First-principles data

rhombohedral WS$_{2}$, 2D sheet, 3L / r2SCAN+D3(BJ) / cleavage energy E$_{cl}$ 0.48 J m-2
Hf$_{2}$Sn$_{2}$S$_{3}$Se$_{5}$ [No. 8] / PET-OMat-S+D3(BJ) (machine-learned potential) (remark: without LO-TO splitting) / highest optical phonon frequency at Γ 310 cm^-1
IrCo$_{3}$Ni$_{2}$ [No. 164], (10$\bar{1}$0) facet, film 8.8 angstroms in thickness / DFT-PBEsol / calculated band-gap energy 0.00 eV
WSeTe [P63mc], sheet, 2 layers / DFT (LDA) (remark: doubtful) / EA 3.42 eV
Ba$_{3}$HfTi$_{2}$O$_{9}$ [No. 164] / DFT-PBE / volume 13.6 A^3/atom
ZnV2O6 [C2], neutral Zn vacancy, 36-atom cell / DFT (LDA) / total spin moment m$_{s}$ of the cell 0.000 μ_B / largest on-site spin moment 0.000 μ_B
TiCoNi$_{2}$Al$_{2}$ [No. 156], (11$\bar{2}$0) facet, film 4.1 angstroms in thickness / DFT-PBE / surface energy per unit area 1.78 J m-2
Si9C8N [Cm], close pair / DFT (LDA) / shortest N···N pair distance d$_{min}$ 3.029 Å
Zn4SiGe3N8 [P1] / PBE+D3(BJ) / calculated band-gap energy 2.53 eV
Ru$_{3}$Ti$_{2}$Al [No. 164] / DFT-PBEsol / volumetric mass density 8.557 g/cm³ / mean distance to the closest neighbouring atom 2.575 Å / a 4.294 Å / c-axis lattice parameter 5.175 Å / Al–neighbour distance averaged over the 8 closest atoms 2.625 Å / Ti–neighbour distance averaged over the 8 closest atoms 2.612 Å
Sr$_{2}$HfTiO$_{6}$ [No. 87] / DFT-PBEsol / C13 109.7 GPa / C33 360.4 GPa / C44 61.84 GPa
Ge$_{2}$BiSbTe$_{4}$Se [No. 8] / DFT-r2SCAN (remark: doubtful: it includes the strain energy of another functional's geometry) / mixing energy relative to Ge$_{2}$BiSbTe$_{5}$ and Ge$_{2}$BiSbSe$_{5}$ in the Cm structure -0.314 meV per atom
AuGa [No. 62], (001) facet, film 6.3 angstroms in thickness / DFT-PBE / mean density of states in a window of roughly ±0.2 eV centred on E$_{F}$ 0.334 states/eV per atom
SnGe4C [P3m1], neutral Ge vacancy (next to 4 Ge), 24-atom cell, from the pure elements / DFT-PBE / formation energy 0.20 eV
Pd$_{2}$Ni$_{3}$ [No. 71], (001) facet, film 20.3 angstroms in thickness / DFT-PBEsol / calculated band-gap energy 0.00 eV
GeAsSe [No. 52], 2D sheet, layer count 1 / PBEsol+D3(BJ) / calculated smallest direct gap 1.998 eV